Q: What does rVV10 give for Bi2ScSbTe6 (Pm) (remark: doubtful)?
A: The effective mass of electrons is 0.25 m_e.

Q: What does HSE06+D3 give for orthorhombic Br (Cmce) (pressure: 2 GPa) (remark: doubtful)?
A: The effective mass of electrons is 1.21 m_e.

Q: What does rev-vdW-DF2 give for Hf3Sn2S3Se7 (P3m1)?
A: The effective mass of electrons is 0.42 m_e.

Task: estimate the GLLB-SC result for monoclinic Pb6STe5 (C2/m) ((010) in-plane biaxial strain of +2%, no out-of-plane cell relaxation).
Answer: effective mass of electrons 0.17 m_e

Task: estimate the r²SCAN result for ScInGaAlS6 (R3) (remark: doubtful).
Answer: effective mass of electrons 0.27 m_e

Q: What does r²SCAN give for KAlO2 (Pbca) (+1.6% biaxial strain in the (001) plane, other dimensions held)?
A: The effective mass of electrons is 0.43 m_e.

Task: estimate the GGA-PBEsol result for tetragonal ordered Si0.5Ge0.5O2 (I-4) (shear strain of +3.6% between the [100] and [001] directions).
Answer: effective mass of electrons 0.55 m_e

Q: What does WC give for NaCN (Cc) (at 0.5 GPa)?
A: The effective mass of electrons is 0.93 m_e.

Q: What does GGA-PBEsol give for cubic Na3P (Pm-3m)?
A: The effective mass of electrons is 0.17 m_e.

Task: estimate the GLLB-SC result for rhombohedral BeCd6Se7 (R3).
Answer: effective mass of electrons 0.12 m_e

Q: What does HSE06+D3 give for monoclinic C2H7NS (Cc) (pressure: 3 GPa) (remark: doubtful: two programs disagree under rVV10)?
A: The effective mass of electrons is 1.34 m_e.

Q: What does HSE06+D3 give for monoclinic C6H4N2O4 (P2_1/c) (pressure: 3 GPa)?
A: The effective mass of electrons is 2.02 m_e.

Q: What does GGA-PBEsol give for CsBaI3 (Cmcm)?
A: The effective mass of electrons is 0.67 m_e.

Q: What does r2SCAN+D3(BJ)-ATM give for monoclinic C6H6IP (P2_1/m)?
A: The effective mass of electrons is 1.34 m_e.

Q: What does HSE06+D3 give for hexagonal ZnIn2S4 (P-3m1)?
A: The effective mass of electrons is 0.26 m_e.

Task: estimate the r²SCAN result for rhombohedral Rb3SbF6 (R3) (-2% (0001) biaxial strain).
Answer: effective mass of electrons 1.88 m_e

Task: estimate the optPBE-vdW result for monoclinic C2N4O4Se3 (C2/c).
Answer: effective mass of electrons 2.07 m_e

Q: What does r²SCAN give for cubic Ca3GeO5 (P-43m) (in the unit cell of Sr3GeO5)?
A: The effective mass of electrons is 0.40 m_e.

Q: What does LAK give for Th4N2As2SO (C222)?
A: The effective mass of electrons is 0.65 m_e.

Task: estimate the HSE result for tetragonal RbMgCuTe2 (I-4m2).
Answer: effective mass of electrons 0.19 m_e

Q: What does rSCAN give for MgZrIrAl (F-43m)?
A: The effective mass of electrons is 1.25 m_e.

Q: What does r2SCAN+D3(BJ) give for triclinic ordered AlTeBr0.25Cl0.25I0.5 (P1)?
A: The effective mass of electrons is 0.36 m_e.

Q: What does GGA-PBEsol give for rhombohedral Pb7S2SeTe4 (R3m) (remark: doubtful)?
A: The effective mass of electrons is 0.12 m_e.

Task: estimate the GGA-PBEsol result for hexagonal RbAlAsH (P6_3mc) (in the unit cell of RbAlPH).
Answer: effective mass of electrons 0.45 m_e

Q: What does GGA-PBEsol give for MgZnPb2P4O16 (C2/m) (on the lattice of MgZnSn2P4O16)?
A: The effective mass of electrons is 0.54 m_e.

Q: What does GGA-PBEsol give for ZnO (R3m) (-1% biaxial strain in the (10-10) plane)?
A: The effective mass of electrons is 0.12 m_e.
Experimentally, unstrained ZnO (phase not stated) has an electron mass of 0.24 m_e (single crystal, bare mass, magnetic field perpendicular to c, cyclotron resonance).

Task: estimate the GLLB-SC result for CTe2 (Pbcn) (at 1.5 GPa).
Answer: effective mass of electrons 0.49 m_e

Q: What does TPSS give for InScN2 (Pmc21)?
A: The effective mass of electrons is 0.33 m_e.

Task: estimate the r²SCAN result for monoclinic ordered ZnSe0.25Te0.5S0.25 (Cm).
Answer: effective mass of electrons 0.16 m_e

Task: estimate the r²SCAN result for monoclinic Sr2LuBiO6 (C2/m) (+1.6% (010) biaxial strain) (remark: doubtful).
Answer: effective mass of electrons 0.44 m_e

Q: What does optB88-vdW give for tetragonal ordered Ga2CS0.5Se0.5 (I-4)?
A: The effective mass of electrons is 0.21 m_e.

Task: estimate the r²SCAN result for tetragonal Zr3GeO8 (I-42m) (pressure: 3 GPa).
Answer: effective mass of electrons 1.28 m_e